Relaxed structures from a DFT study of these cases:
- an O vacancy with added H near the interface of amorphous Al2O3 on amorphous SiO2
- an O vacancy near the interface of amorphous Al2O3 on amorphous SiO2

They can include metastable forms and reference structures, such as a clean host or a free molecule. Learned potentials proposed many of the starting structures, and made any amorphous part.

A periodic cell (Al52HO147Si35, charge -1), relaxed in HSE06:
235
Lattice="11 0 0 0 11 0 0 0 24.3453" pbc="T T T"
Al 5.38 1.017 0.119
Al 2.486 2.894 0.146
Al 2.354 8.489 0.053
O 2.883 6.33 0.23
Si 7.11 7.422 0.289
O 4.154 8.757 0.341
O 1.008 1.962 0.356
Si 8.859 5.151 0.438
O 4.072 2.149 0.491
Al 5.961 4.825 0.623
O 2.34 10.342 0.586
Al 0.812 0.236 0.78
Al 10.487 2.811 0.868
O 9.449 1.507 1.212
O 7.612 4.356 1.164
O 6.04 6.549 1.199
Al 9.848 7.749 1.25
O 8.094 8.306 1.272
Al 3.807 10.078 1.591
O 5.149 0.219 1.734
O 9.53 6.031 1.655
O 1.875 8.044 1.698
O 2.615 3.635 1.778
Al 2.376 6.362 1.947
O 5.406 4.075 2.089
Al 4.152 2.907 2.189
O 10.892 3.549 2.41
O 0.587 10.878 2.533
Al 8.5 1.27 2.604
O 10.537 8.507 2.612
O 7.485 10.841 2.818
O 1.166 5.543 2.898
Al 5.419 6.8 2.946
O 5.817 8.474 2.939
Al 7.422 9.097 2.862
Al 1.249 9.21 2.904
Al 7.108 4.111 3.027
Al 10.29 5.143 3.015
O 7.067 2.269 3.112
Al 1.501 3.707 3.191
O 3.672 6.464 3.195
O 3.038 9.959 3.152
Al 5.92 0.854 3.307
O 4.372 1.959 3.648
O 8.734 4.383 3.709
O 1.591 2.04 3.949
O 6.34 5.601 3.91
Al 0.297 0.87 3.978
O 9.589 1.379 3.993
O 8.427 8.403 4.094
O 10.172 6.256 4.35
O 2.755 4.102 4.417
Al 10.223 7.985 4.37
O 0.984 8.57 4.543
Al 3.808 10.373 4.673
O 5.516 10.833 4.732
Al 3.037 5.781 4.805
Al 3.103 2.371 5.014
Al 9.359 2.399 5.43
Al 9.161 5.16 5.403
O 10.762 3.432 5.457
O 3.556 8.847 5.503
O 0.217 10.888 5.5
O 2.938 0.579 5.627
Al 6.227 5.923 5.745
O 4.409 5.759 5.837
Al 7.912 8.183 5.795
O 7.989 6.361 6
O 6.13 7.755 5.994
Al 1.91 8.382 6.012
O 8.323 3.645 6.105
O 2 6.626 6.11
O 9.826 8.351 6.213
O 7.915 10.004 6.152
Al 6.44 10.987 6.329
Al 9.635 10.416 6.465
O 6.53 1.64 6.612
Al 1.562 0.178 6.665
O 9.444 1.234 6.721
O 3.478 3.006 6.681
Al 4.751 8.495 6.721
O 10.303 5.528 6.78
O 6.072 4.571 6.972
Al 10.894 3.937 7.127
Al 7.055 3.143 7.204
Al 4.342 4.549 7.302
O 1.754 9.555 7.383
O 5.544 9.937 7.401
O 1.127 1.572 7.627
O 1.48 4.282 7.707
Al 9.884 6.928 7.716
Al 1.861 5.98 7.819
Al 2.459 2.866 8.228
O 3.929 8.341 8.223
O 9.922 10.488 8.219
Al 10.391 1.309 8.325
O 3.531 5.811 8.332
O 10.041 3.093 8.473
O 0.547 7.022 8.506
O 8.744 8.064 8.581
O 8.813 5.595 8.823
O 7.231 3.28 8.98
O 4.159 3.603 9.001
Al 2.77 9.395 9.039
Al 5.625 9.185 9.096
Al 8.757 9.685 9.28
O 2.498 0.172 9.464
Al 8.829 3.934 9.482
Al 7.822 6.844 9.457
O 6.234 7.571 9.56
O 7.067 10.182 9.556
O 5.318 1.349 9.851
O 1.872 2.79 9.914
Al 5.693 3.305 9.99
O 10.909 0.908 10.107
Al 3.761 5.302 10.103
O 1.826 5.497 10.243
O 4.375 9.713 10.203
Al 0.822 6.981 10.288
Al 4.009 0.377 10.4
O 8.453 1.255 10.415
O 2.022 8.373 10.404
O 5.566 5.106 10.478
Al 6.802 0.682 10.653
Al 1.532 1.262 10.683
O 9.441 9.864 10.856
Si 9.659 0.421 11.081
O 9.332 4.004 11.131
O 4.06 6.889 11.121
O 10.365 7.281 11.119
O 7.844 6.622 11.193
Al 5.904 6.758 11.234
Al 1.591 3.951 11.278
O 6.295 2.716 11.545
O 3.36 4.072 11.744
Si 3.016 7.975 11.721
O 2.949 0.758 11.8
O 0.933 2.303 12.123
Si 9.143 7.061 12.131
H 3.549 9.099 12.462
O 9.975 0.751 12.618
O 0.858 4.844 12.581
Si 9.15 4.326 12.696
O 1.966 7.202 12.678
O 6.035 7.715 12.716
Si 6.354 0.289 13.086
Si 6.511 3.112 13.085
O 9.496 5.839 13.102
O 8.616 8.228 13.103
O 7.636 4.219 13.225
Si 10.804 1.985 13.267
Si 3.671 3.912 13.349
Si 3.307 0.897 13.419
O 4.756 0.274 13.511
Si 1.581 5.87 13.545
O 9.928 3.258 13.607
O 5.229 3.908 13.686
Si 7.102 8.41 13.698
O 6.851 1.701 13.816
O 3.144 2.446 13.838
O 6.932 10.008 13.893
O 2.925 5.126 14.126
O 2.332 0.015 14.361
O 0.276 1.494 14.717
O 0.666 6.401 14.741
O 7.002 7.776 15.196
Si 1.258 0.495 15.48
O 0.496 10.245 16.126
Si 10.998 6.498 16.178
O 9.815 5.421 16.434
O 10.374 7.968 16.44
O 1.964 1.3 16.673
Si 6.863 7.86 16.787
O 1.168 6.233 17.247
O 5.409 7.298 17.244
Si 10.761 9.321 17.22
O 7.116 9.428 17.253
O 8.15 1.219 17.51
O 7.811 6.753 17.494
O 1.714 3.692 17.663
Si 8.838 5.541 17.724
O 8.171 4.046 17.916
O 3.166 8.224 17.901
O 9.5 10.056 17.885
Si 1.922 2.147 18.023
Si 8 10.617 17.969
Si 1.873 5.192 18.23
O 3.439 5.624 18.262
Si 4.224 7.057 18.28
Si 8.014 2.536 18.508
O 0.699 8.963 18.48
O 3.343 1.956 18.78
O 9.732 6.077 18.979
Si 2.213 8.944 18.976
O 0.801 1.57 19.076
O 6.541 2.29 19.169
O 2.711 10.446 19.154
O 7.35 10.784 19.462
O 9.085 2.426 19.745
O 1.104 5.227 19.667
Si 3.377 0.731 19.835
O 4.71 7.22 19.837
Si 6.38 0.942 20.073
O 4.883 0.377 20.158
Si 10.666 5.723 20.257
O 2.357 8.115 20.359
Si 0.831 1.341 20.7
O 9.717 4.672 21.03
O 2.408 1.139 21.092
Si 9.635 3.093 21.127
Si 3.682 7.505 21.066
O 10.946 0.127 21.27
O 0.167 2.632 21.393
O 10.997 6.781 21.404
O 6.679 1.324 21.582
O 3.381 6.197 21.947
O 4.343 8.621 22.032
O 9.96 8.951 22.084
O 8.689 2.713 22.372
Si 10.11 10.486 22.518
Si 0.019 7.842 22.611
O 8.646 0.13 22.72
Si 7.746 1.462 22.765
O 1.525 8.337 22.922
O 2.489 4.067 23.265
Si 3.423 5.366 23.333
Si 5.051 9.165 23.346
O 5.13 10.736 23.359
O 4.955 4.907 23.617
O 6.456 8.381 23.554
O 7.979 6.239 23.907
O 10.834 10.512 23.941
O 6.901 1.733 24.109
O 10.48 7.376 24.061
O 9.941 4.153 24.233

A periodic cell (Al52HO147Si35, charge -1), relaxed in HSE06:
235
Lattice="11 0 0 0 11 0 0 0 24.3453" pbc="T T T"
Al 2.135 8.889 0.017
Al 5.415 1.045 0.108
Al 2.48 2.851 0.096
O 0.931 2.025 0.256
O 2.987 6.132 0.316
Si 7.049 7.476 0.308
O 3.963 8.934 0.27
Si 8.801 5.218 0.438
O 4.103 2.168 0.458
Al 5.911 4.866 0.629
O 2.187 10.592 0.639
Al 10.483 2.901 0.834
Al 0.502 0.386 0.872
O 7.569 4.406 1.163
O 5.987 6.587 1.206
Al 9.83 7.785 1.229
O 9.649 1.425 1.253
O 8.072 8.348 1.265
O 1.804 8.136 1.595
Al 3.698 10.241 1.568
O 5.139 0.249 1.721
O 9.487 6.079 1.654
O 2.564 3.53 1.751
Al 2.357 6.46 1.894
O 5.367 4.109 2.094
Al 4.135 2.913 2.164
O 10.852 3.596 2.398
Al 8.53 1.285 2.595
O 10.504 8.519 2.614
O 0.5 10.899 2.604
O 1.16 5.582 2.837
O 7.498 10.872 2.787
Al 7.419 9.128 2.865
Al 1.208 9.247 2.904
O 7.084 2.298 3.047
Al 7.081 4.154 3.022
Al 10.276 5.199 2.999
Al 5.378 6.843 2.955
O 5.825 8.499 2.957
O 3.004 9.99 3.141
Al 1.487 3.733 3.151
O 3.624 6.556 3.187
Al 5.926 0.885 3.293
O 4.38 1.982 3.633
O 8.71 4.442 3.697
O 1.568 2.073 3.945
O 6.303 5.639 3.912
Al 0.267 0.92 4.024
O 9.553 1.421 4.024
O 8.408 8.459 4.125
O 2.743 4.129 4.369
O 10.168 6.287 4.35
Al 10.2 8.018 4.383
O 0.961 8.613 4.547
Al 3.82 10.36 4.663
O 5.524 10.848 4.712
Al 3.003 5.813 4.756
Al 3.096 2.395 4.987
Al 9.122 5.195 5.386
Al 9.347 2.403 5.489
O 10.772 3.394 5.496
O 3.572 8.848 5.494
O 0.186 10.939 5.527
O 2.941 0.596 5.591
O 4.371 5.745 5.797
Al 6.184 5.969 5.754
Al 7.842 8.212 5.812
O 7.954 6.396 5.976
Al 1.926 8.413 6.004
O 8.299 3.67 6.09
O 1.96 6.641 6.055
O 6.063 7.774 6.107
O 9.808 8.361 6.234
O 7.895 10.017 6.216
Al 6.395 10.98 6.333
Al 9.628 10.444 6.5
Al 1.571 0.211 6.64
O 6.514 1.645 6.569
O 3.467 3.032 6.661
O 9.42 1.251 6.79
O 10.28 5.545 6.757
Al 4.595 8.431 6.908
O 6.047 4.598 6.983
Al 10.916 3.978 7.128
Al 7.021 3.152 7.166
Al 4.305 4.595 7.258
O 1.734 9.605 7.359
O 5.485 9.936 7.434
O 1.177 1.581 7.654
O 1.505 4.331 7.712
Al 9.898 6.983 7.66
Al 1.875 6.043 7.77
Al 2.469 2.888 8.234
O 10.023 10.508 8.236
O 3.554 5.937 8.295
Al 10.465 1.333 8.355
O 10.078 3.118 8.475
O 0.537 7.022 8.491
O 8.8 8.096 8.616
O 8.767 5.605 8.767
Al 2.879 9.395 8.95
O 7.241 3.228 8.953
O 4.106 3.707 8.971
Al 5.861 9.323 9.091
Al 8.881 9.715 9.296
Al 8.829 3.962 9.428
Al 7.851 6.873 9.443
O 7.227 10.371 9.447
O 2.596 0.13 9.603
O 6.284 7.658 9.551
O 5.273 1.416 9.665
O 1.891 2.783 9.924
Al 5.643 3.335 9.903
O 4.433 9.618 10.021
Al 3.765 5.357 10.051
O 10.948 0.935 10.158
O 1.862 5.507 10.249
Al 0.839 6.987 10.262
O 5.584 5.133 10.423
O 2.065 8.351 10.354
Al 6.814 0.927 10.465
Al 4.214 0.284 10.557
Al 1.639 1.23 10.704
O 8.493 1.304 10.683
O 9.494 9.873 10.892
O 9.348 4.072 11.065
O 4.091 6.897 11.101
O 10.399 7.279 11.14
Si 9.737 0.419 11.173
O 7.86 6.651 11.178
Al 5.922 6.777 11.211
Al 1.627 3.948 11.28
O 6.306 2.683 11.427
O 5.845 0.08 11.745
Si 3.034 7.982 11.68
O 3.385 4.045 11.756
O 3.091 0.76 11.911
Si 9.16 7.064 12.132
O 1.016 2.293 12.163
H 3.583 9.132 12.375
Si 9.15 4.322 12.633
O 0.896 4.859 12.583
O 10.145 0.669 12.707
O 2.019 7.233 12.692
O 6.04 7.675 12.733
Si 6.507 3.062 12.979
O 7.629 4.16 13.139
O 9.472 5.825 13.098
O 8.614 8.223 13.117
Si 10.871 1.996 13.3
Si 6.089 0.218 13.351
Si 3.667 3.897 13.359
Si 3.227 0.916 13.548
O 9.918 3.236 13.515
Si 1.625 5.89 13.54
O 5.239 3.815 13.636
O 6.831 1.626 13.685
Si 7.102 8.361 13.719
O 3.09 2.479 13.931
O 6.888 9.966 13.919
O 4.624 0.29 14.021
O 2.977 5.153 14.12
O 2.127 0.027 14.327
O 0.698 6.405 14.739
O 0.254 1.655 14.828
O 7.01 7.743 15.22
Si 1.147 0.526 15.52
O 0.307 10.311 16.13
Si 0.032 6.465 16.18
O 9.837 5.395 16.417
O 10.416 7.934 16.467
O 1.978 1.204 16.715
Si 6.867 7.803 16.817
O 1.191 6.154 17.248
Si 10.736 9.304 17.247
O 5.426 7.211 17.268
O 7.095 9.375 17.293
O 8.176 1.144 17.537
O 7.836 6.7 17.501
O 1.695 3.608 17.7
Si 8.869 5.49 17.716
O 8.221 3.984 17.899
O 3.17 8.128 17.883
O 9.466 9.938 17.993
Si 7.987 10.551 18.026
Si 1.926 2.065 18.058
Si 1.883 5.115 18.244
O 3.454 5.535 18.276
Si 4.23 6.973 18.297
Si 8.047 2.483 18.513
O 0.753 9.005 18.454
O 3.344 1.911 18.826
O 9.756 6.017 18.978
Si 2.258 8.899 18.956
O 0.814 1.436 19.093
O 2.848 10.369 19.133
O 6.564 2.264 19.159
O 7.337 10.755 19.511
O 1.119 5.174 19.681
O 9.105 2.374 19.761
Si 3.406 0.672 19.866
O 4.7 7.168 19.852
Si 6.402 0.949 20.109
O 4.912 0.398 20.247
Si 10.679 5.666 20.265
O 2.349 8.07 20.342
Si 0.845 1.269 20.725
O 9.723 4.62 21.041
O 2.408 1.012 21.116
Si 9.694 3.037 21.131
Si 3.676 7.493 21.081
O 0.247 2.627 21.337
O 10.913 0.125 21.361
O 0.006 6.732 21.405
O 6.742 1.393 21.594
O 3.381 6.218 21.998
O 4.327 8.671 21.98
O 9.931 8.9 22.06
O 8.844 2.588 22.421
Si 0.002 7.806 22.595
Si 10.072 10.414 22.561
O 8.598 0.028 22.771
Si 7.794 1.42 22.793
O 1.489 8.378 22.885
O 2.551 3.999 23.191
Si 3.468 5.31 23.341
Si 4.962 9.236 23.324
O 5.12 10.806 23.309
O 5.025 4.867 23.544
O 6.343 8.438 23.616
O 7.929 6.31 23.91
O 10.784 10.385 24.006
O 10.474 7.355 24.052
O 6.981 1.702 24.154
O 9.863 4.206 24.219

A periodic cell (Al52O147Si35, charge +2), relaxed in r2SCAN:
234
Lattice="11 0 0 0 11 0 0 0 24.3453" pbc="T T T"
Al 5.434 1.052 0.107
Al 2.556 2.928 0.117
O 2.984 6.382 0.171
Si 7.177 7.453 0.274
O 1.087 2 0.36
Si 8.957 5.176 0.43
O 4.267 8.788 0.399
O 4.106 2.145 0.521
Al 6.103 4.885 0.597
O 2.369 10.341 0.566
Al 0.86 0.264 0.718
Al 10.569 2.85 0.852
Al 9.969 7.761 1.126
O 9.541 1.548 1.231
O 7.727 4.375 1.199
O 8.194 8.337 1.233
O 6.134 6.643 1.296
Al 3.83 10.173 1.528
O 2.006 8.025 1.649
O 5.239 0.217 1.724
O 2.699 3.743 1.748
O 9.619 6.075 1.658
Al 2.512 6.362 1.919
O 5.505 4.098 2.035
Al 4.223 2.968 2.167
O 10.978 3.622 2.402
O 10.67 8.528 2.465
O 0.688 10.909 2.487
Al 8.577 1.278 2.594
Al 7.741 9.104 2.826
Al 1.396 9.254 2.755
O 7.576 10.827 2.806
Al 7.169 4.075 3.016
Al 10.364 5.187 3.022
O 1.307 5.616 2.983
Al 5.564 6.723 3.046
O 7.143 2.253 3.149
Al 1.586 3.747 3.158
O 3.796 6.519 3.208
O 3.209 9.963 3.153
Al 5.963 0.87 3.261
O 4.438 2.023 3.643
O 6.37 8.217 3.581
O 8.793 4.433 3.7
Al 0.382 0.877 3.912
O 1.633 2.082 3.941
O 9.671 1.384 4
O 6.287 5.413 4.014
O 8.763 8.486 4.093
Al 10.449 7.973 4.222
O 1.165 8.556 4.338
O 2.799 4.118 4.428
O 10.283 6.246 4.426
Al 2.985 5.832 4.74
Al 3.871 10.344 4.746
O 5.601 10.908 4.736
Al 3.132 2.402 5
Al 7.442 8.12 5.294
Al 9.102 5.179 5.358
O 0.359 10.902 5.448
Al 9.443 2.355 5.463
O 3.026 0.632 5.635
O 10.776 3.458 5.58
O 3.436 8.877 5.665
Al 6.119 5.821 5.808
O 7.894 6.426 5.789
O 4.295 5.648 5.889
O 8.239 3.546 6.021
Al 1.649 8.481 5.999
O 8.001 9.808 6.017
O 1.934 6.687 6.095
O 5.912 7.602 6.211
O 10.501 8.45 6.158
Al 9.775 10.313 6.342
Al 6.589 10.865 6.263
Al 1.633 0.269 6.648
O 9.478 1.111 6.707
O 3.355 3.011 6.77
O 10.054 5.532 6.92
Al 4.583 8.485 6.924
O 5.995 4.461 7.066
O 6.787 1.385 7.158
Al 7.091 3.139 7.244
Al 10.833 4.007 7.218
O 5.475 9.953 7.187
Al 4.239 4.511 7.314
Al 10.118 7.191 7.349
O 1.776 9.673 7.466
Al 1.893 6.038 7.742
O 1.174 1.53 7.778
O 1.393 4.369 7.917
O 10.173 10.318 8.102
Al 10.369 1.199 8.379
Al 2.348 2.868 8.366
O 9.982 3.019 8.42
O 3.509 5.879 8.394
O 0.597 7.098 8.394
O 8.955 7.792 8.528
O 4.037 8.763 8.654
O 7.448 10.181 8.723
O 8.13 5.163 8.862
Al 7.095 0.925 8.97
Al 5.767 9.555 8.957
O 7.071 2.876 9.11
O 4.084 3.621 9.078
Al 8.973 9.475 9.053
Al 2.571 9.605 9.089
Al 7.73 6.758 9.31
O 5.491 0.329 9.516
Al 8.807 3.733 9.538
O 6.308 7.871 9.551
O 8.747 1.161 9.78
O 2.851 0.156 9.885
Al 5.638 3.567 9.978
O 1.78 2.813 10.114
Al 0.517 7.223 10.126
O 0.106 0.668 10.18
Al 3.725 5.36 10.173
O 1.814 8.553 10.44
O 5.528 5.242 10.485
O 1.891 6.096 10.522
O 9.342 9.751 10.712
Si 9.659 0.3 10.887
Al 4.444 0.623 10.914
Al 1.659 1.19 10.895
O 9.726 3.953 11.003
O 4.089 7.076 11.048
O 7.774 6.702 11.08
Al 5.922 6.995 11.203
O 5.369 2.362 11.266
O 10.289 7.192 11.251
Si 2.584 7.4 11.389
Al 1.407 3.759 11.619
O 3.21 4.239 11.806
O 5.346 10.571 11.97
O 3.052 0.983 12.101
O 7.448 3.681 12.073
Si 8.975 7.001 12.16
O 0.765 2.175 12.334
O 9.582 0.787 12.399
Si 8.991 4.154 12.441
Si 6.208 2.824 12.65
O 0.818 4.932 12.733
O 6.017 7.647 12.812
O 2.045 7.353 12.872
O 9.033 5.638 13.029
O 8.562 8.195 13.146
O 6.689 1.469 13.344
Si 10.444 1.838 13.296
Si 5.857 0.04 13.419
Si 3.647 4.051 13.42
O 9.581 3.162 13.546
O 5.256 3.849 13.475
Si 1.561 5.983 13.695
Si 3.144 1.087 13.758
Si 7.066 8.334 13.823
O 3.004 2.687 14.028
O 6.773 9.919 14.077
O 2.977 5.3 14.203
O 4.539 0.482 14.272
O 1.988 0.203 14.417
O 10.7 1.223 14.741
O 0.536 6.516 14.78
O 7.085 7.67 15.284
Si 0.886 0.508 15.575
Si 10.889 6.539 16.256
O 0.389 10.186 16.296
O 9.733 5.42 16.435
O 1.528 1.494 16.641
O 10.197 7.968 16.564
Si 6.862 7.848 16.872
O 5.351 7.38 17.198
O 1.121 6.308 17.256
O 7.128 9.422 17.297
Si 10.651 9.271 17.404
O 8.125 1.198 17.611
O 1.73 3.806 17.624
O 7.723 6.707 17.623
Si 8.783 5.506 17.762
O 8.13 4.014 17.94
Si 1.778 2.26 18.024
O 3.149 8.365 17.95
O 9.452 10.042 18.129
Si 7.95 10.607 18.098
Si 1.869 5.282 18.237
O 3.419 5.749 18.273
Si 4.204 7.177 18.282
O 3.24 1.914 18.636
Si 7.969 2.531 18.591
O 0.628 8.84 18.602
O 9.742 6.04 18.96
Si 2.15 8.978 19.056
O 0.693 1.788 19.155
O 6.487 2.302 19.235
O 2.493 10.52 19.269
O 7.24 10.776 19.559
O 1.125 5.244 19.683
Si 3.278 0.806 19.819
O 9.028 2.477 19.843
O 4.766 7.334 19.819
Si 6.284 0.963 20.142
O 4.775 0.424 20.169
Si 10.684 5.758 20.242
O 2.385 8.131 20.413
Si 0.789 1.451 20.759
O 2.39 1.35 21.088
O 9.756 4.754 21.096
Si 3.738 7.537 21.056
Si 9.566 3.185 21.209
O 0.038 0.118 21.268
O 0.025 6.908 21.286
O 0.043 2.621 21.581
O 6.585 1.344 21.663
O 3.464 6.191 21.892
O 4.342 8.616 22.108
O 9.926 9.003 22.122
O 8.522 2.917 22.413
Si 0.028 7.885 22.547
Si 10.133 10.548 22.499
O 8.716 0.301 22.656
Si 7.724 1.561 22.771
O 1.517 8.376 22.941
O 2.604 4.089 23.238
Si 3.535 5.387 23.28
Si 5.116 9.195 23.361
O 5.151 10.766 23.369
O 6.531 8.418 23.548
O 5.074 4.988 23.614
O 7.972 6.211 23.926
O 10.471 7.258 23.94
O 10.812 10.537 23.957
O 6.96 1.766 24.184
O 10.045 4.191 24.216
Al 2.487 8.39 24.334

A periodic cell (Al52O147Si35), relaxed in r2SCAN:
234
Lattice="11 0 0 0 11 0 0 0 24.3453" pbc="T T T"
Al 5.428 1.02 0.117
Al 2.573 2.943 0.131
Si 7.17 7.393 0.184
O 4.175 8.731 0.201
O 1.075 2.052 0.356
Si 8.952 5.183 0.405
O 3.177 6.083 0.39
O 4.1 2.117 0.453
Al 6.064 4.828 0.62
O 2.512 10.492 0.629
Al 0.983 0.341 0.818
Al 10.622 2.937 0.908
O 8.191 8.399 1.028
Al 9.938 7.796 1.114
O 7.736 4.356 1.162
O 9.539 1.681 1.274
O 6.223 6.557 1.263
O 1.971 8.101 1.565
O 9.564 6.104 1.657
Al 4.288 9.787 1.731
O 5.263 0.288 1.765
O 2.693 3.579 1.832
O 5.508 3.921 1.991
Al 2.634 6.513 1.959
Al 4.22 2.8 2.158
O 0.069 3.802 2.425
O 5.767 8.758 2.437
O 10.632 8.599 2.459
Al 7.498 9.195 2.548
Al 8.579 1.333 2.617
O 0.741 10.989 2.577
Al 1.382 9.278 2.799
O 7.602 10.888 2.821
Al 7.12 4.052 2.958
Al 10.149 5.164 3.05
Al 5.634 7.038 3.088
O 3.171 9.902 3.113
O 7.14 2.257 3.232
O 1.603 5.736 3.209
Al 5.984 0.852 3.346
Al 1.678 3.868 3.257
O 3.881 6.745 3.252
O 4.419 1.938 3.7
O 8.709 4.386 3.74
O 8.396 8.277 3.727
O 6.311 5.463 3.805
Al 0.385 0.959 4.008
O 9.674 1.445 4.001
O 1.598 2.228 4.11
Al 10.279 8.034 4.161
O 10.186 6.28 4.375
O 1.043 8.577 4.407
O 3.032 4.191 4.499
Al 2.918 5.944 4.652
Al 3.764 10.413 4.662
O 5.497 10.736 4.703
O 6.107 7.769 4.895
Al 3.185 2.441 5.065
Al 9.267 2.425 5.423
Al 7.937 8.179 5.435
O 10.571 3.585 5.527
Al 9.13 5.165 5.457
Al 6.215 5.745 5.54
O 3.431 8.886 5.514
O 0.297 10.926 5.495
O 2.982 0.626 5.665
O 9.799 8.59 5.82
O 4.423 6.234 5.903
O 7.836 6.406 5.978
Al 4.81 8.012 6.031
Al 1.774 8.413 5.97
O 8.109 3.599 6.072
O 7.828 9.916 6.059
O 1.906 6.671 6.16
Al 9.606 10.376 6.324
Al 6.318 10.749 6.322
Al 1.585 0.23 6.664
O 9.382 1.196 6.661
O 6.346 1.399 6.733
O 5.804 4.436 6.742
O 3.379 3.061 6.764
O 10.133 5.568 6.916
Al 6.816 3.006 7.112
O 5.514 9.22 7.136
Al 10.799 3.971 7.205
Al 4.162 4.663 7.349
O 1.8 9.568 7.418
O 1.077 1.574 7.656
O 1.394 4.342 7.748
Al 1.734 6.059 7.906
O 9.908 10.413 8.116
Al 9.783 6.658 8.191
Al 10.328 1.259 8.287
Al 2.341 2.897 8.294
O 3.463 6.087 8.329
O 9.907 3.045 8.459
O 8.619 7.964 8.6
O 0.434 7.002 8.681
O 6.994 3.253 8.886
Al 5.693 9.158 8.904
O 3.928 3.811 9.016
O 8.605 5.479 8.955
Al 2.431 9.582 9.126
Al 8.69 9.657 9.138
O 6.99 10.324 9.166
Al 8.633 3.746 9.515
Al 7.6 6.783 9.492
O 6.055 7.582 9.544
O 4.183 9.7 9.526
O 5.021 1.438 9.606
O 2.335 0.219 9.687
O 1.691 2.789 9.949
Al 5.447 3.356 9.918
O 10.77 0.9 10.108
Al 3.62 5.424 10.151
O 1.752 5.477 10.224
Al 6.601 0.888 10.261
O 8.296 1.349 10.303
O 1.932 8.402 10.308
Al 4.034 0.252 10.539
O 5.445 5.145 10.473
Al 0.827 7.003 10.569
Al 1.417 1.276 10.798
O 9.153 9.923 10.777
Si 9.463 0.468 11.025
O 9.229 3.932 11.126
O 10.18 7.263 11.058
O 7.656 6.649 11.218
O 3.925 6.949 11.164
Al 1.475 3.958 11.275
Al 5.732 6.771 11.32
O 6.176 2.662 11.363
O 5.696 0.007 11.6
O 3.238 4.043 11.733
Si 2.987 8.226 11.82
O 2.964 0.861 11.897
Si 8.993 7.069 12.119
O 0.78 2.235 12.214
O 1.68 7.181 12.382
O 9.698 0.798 12.573
O 0.709 4.833 12.566
Si 9.021 4.308 12.681
O 5.916 7.647 12.824
Si 6.371 3.049 12.922
O 7.474 4.165 13.109
O 9.329 5.833 13.081
O 8.505 8.269 13.072
Si 5.956 0.21 13.237
Si 10.587 1.95 13.313
Si 3.518 3.934 13.345
Si 3.091 0.984 13.54
O 6.754 1.594 13.547
Si 1.442 5.933 13.458
O 9.785 3.28 13.641
O 5.092 3.782 13.589
Si 7.012 8.383 13.735
O 4.524 0.393 13.937
O 2.893 2.548 13.941
O 6.744 9.981 13.851
O 2.844 5.261 14.012
O 2.034 0.074 14.34
O 0.569 6.507 14.667
O 10.934 1.412 14.783
O 7.045 7.798 15.236
Si 1.013 0.493 15.53
Si 10.957 6.496 16.15
O 0.359 10.205 16.199
O 9.788 5.395 16.386
O 10.297 7.93 16.512
O 1.76 1.317 16.681
Si 6.875 7.859 16.831
O 1.177 6.203 17.153
O 5.403 7.308 17.215
Si 10.703 9.262 17.323
O 7.119 9.426 17.303
O 7.799 6.722 17.52
O 8.188 1.189 17.601
O 1.698 3.689 17.674
Si 8.841 5.512 17.708
O 8.185 4.018 17.922
O 3.182 8.257 17.917
Si 1.856 2.14 18.048
O 9.478 9.983 18.065
Si 7.995 10.592 18.074
Si 1.884 5.203 18.188
O 3.449 5.632 18.198
Si 4.229 7.063 18.264
O 0.701 8.894 18.528
Si 8.039 2.53 18.574
O 3.312 1.89 18.72
O 9.768 6.052 18.934
Si 2.216 8.921 19.021
O 0.768 1.605 19.159
O 6.565 2.293 19.236
O 2.675 10.427 19.277
O 7.321 10.765 19.549
O 1.153 5.283 19.643
O 9.106 2.477 19.819
O 4.745 7.183 19.815
Si 3.369 0.746 19.867
O 4.876 0.434 20.231
Si 6.386 0.956 20.156
Si 10.712 5.778 20.223
O 2.377 8.032 20.362
Si 0.85 1.383 20.786
O 2.443 1.239 21.127
O 9.807 4.747 21.07
Si 3.745 7.517 21.057
Si 9.647 3.173 21.193
O 0.014 6.933 21.283
O 0.062 0.116 21.394
O 0.148 2.639 21.507
O 6.74 1.318 21.659
O 4.379 8.76 21.887
O 3.506 6.287 22.054
O 9.947 9.01 22.245
O 8.643 2.876 22.421
Si 0.07 7.878 22.577
Si 10.194 10.543 22.653
Si 7.795 1.562 22.84
O 8.787 0.293 22.857
O 1.562 8.431 22.894
O 2.664 4.052 23.199
Si 5.113 9.149 23.24
Si 3.623 5.333 23.358
O 6.445 8.239 23.406
O 5.338 10.699 23.383
O 5.183 4.892 23.528
O 8.061 6.213 23.838
O 10.598 7.247 23.992
O 10.937 10.513 24.087
O 6.944 1.798 24.188
O 10.089 4.234 24.229
Al 2.365 8.85 24.331
